Computed values

## Cu2V6O15 [P-1]
r2SCAN+U results
volume: 11.6 Å³ per atom

## Ca3In2As4 [Pnnm], Sn on In's site, in the growth that favours it most
r2SCAN+rVV10 with HSE06 band edges results
formation energy with Fermi level in mid gap: 0.38 eV

## monoclinic Yb(H2PO2)3 (100) [C2/m], H termination above 2 H, H and P, from the bulk band edges
hybrid DFT (HSE06) results
ionization potential: 7.17 eV

## monoclinic LaTaO4 [P21/c], Ti on Ta's site
hybrid DFT (HSE06) results
transition level above valence band (+2/+1): 0.72 eV
transition level below conduction band (+2/+1): 4.31 eV
transition level above valence band (+1/-1): 1.30 eV
transition level below conduction band (+1/-1): 3.73 eV
transition level above valence band (-1/-2): 4.42 eV
transition level below conduction band (-1/-2): 0.61 eV

## rhombohedral In2(CN2)3 [R-3c], N_In
r2SCAN with HSE06 band edges results
transition level above valence band (+2/0): 0.27 eV
transition level below conduction band (+2/0): 3.10 eV
transition level above valence band (0/-1): 1.88 eV
transition level below conduction band (0/-1): 1.48 eV
transition level above valence band (-1/-2): 2.84 eV
transition level below conduction band (-1/-2): 0.53 eV

## monoclinic CsSi(P2O7)F [P2_1], S_F
hybrid DFT (HSE06) results
remark: further charges may be stable
transition level above valence band (+3/+1): 1.24 eV
transition level below conduction band (+3/+1): 6.03 eV
transition level above valence band (+1/0): 2.22 eV
transition level below conduction band (+1/0): 5.05 eV
transition level above valence band (0/-1): 3.82 eV
transition level below conduction band (0/-1): 3.45 eV

## rocksalt calcium selenide
r2SCAN+rVV10 with HSE06 band edges results
p type limit above valence band: -0.66 eV
n type limit below conduction band: -1.30 eV

## orthorhombic barium zinc oxysulfide [Cmcm], V_Zn^{0}, zinc chemical potential at its upper limit
DFT (r2SCAN) results
change of net moment: 0.0 μB